Computed values

When trigonal Sc$_{2}$O$_{3}$ (P-3m1, #164) is calculated with DFT (PBE), the reciprocal of the direction-averaged inverse hole effective mass is 0.813 m0.
When cubic Mg$_{3}$As$_{2}$ (Pn-3m, #224) is calculated with DFT (PBEsol), the reciprocal of the direction-averaged inverse hole effective mass is 0.492 m0.
When rhombohedral MoWO$_{6}$ (R-3m, #166) (2:2 superlattice) is calculated with LAK (remark: doubtful), the reciprocal of the direction-averaged inverse hole effective mass is 1.690 m0.
We ran DFT (PBE) on rhombohedral LaLu$_{2}$AlO$_{6}$ (R3, #146) and found that its reciprocal of the direction-averaged inverse hole effective mass is 2.518 m0.
We ran DFT-LDA on monoclinic Sn$_{4}$SSe$_{2}$Te (Pm, #6) and found that its reciprocal of the direction-averaged inverse hole effective mass is 0.377 m0.
We ran DFT (PBEsol) on tetragonal MgCdS$_{2}$ (I-42d, #122) and found that its reciprocal of the direction-averaged inverse hole effective mass is 0.499 m0.
We ran PBEsol+D3(BJ) on trigonal MgSn$_{2}$I$_{6}$ (P-31m, #162) and found that its reciprocal of the direction-averaged inverse hole effective mass is 0.401 m0.
When rhombohedral AlInPAs (R3m, #160) is calculated with DFT (PBE), the reciprocal of the direction-averaged inverse hole effective mass is 0.175 m0.
When rhombohedral Mg$_{4}$S$_{2}$TeSe (R3m, #160) (2:2 superlattice) is calculated with PBEsol+D3, the reciprocal of the direction-averaged inverse hole effective mass is 0.466 m0.
We ran PBE+D3(BJ) on orthorhombic MgCdZn$_{2}$S$_{3}$Te (Pmm2, #25) (1:1 superlattice) and found that its reciprocal of the direction-averaged inverse hole effective mass is 0.524 m0.
When BaSrHf2O6 (#225) is calculated with DFT (r2SCAN) (remark: doubtful), the reciprocal of the direction-averaged inverse hole effective mass is 1.247 m0.
We ran SCAN on monoclinic SnGe$_{3}$Te$_{2}$Se$_{2}$ (Pm, #6) and found that its reciprocal of the direction-averaged inverse hole effective mass is 0.408 m0.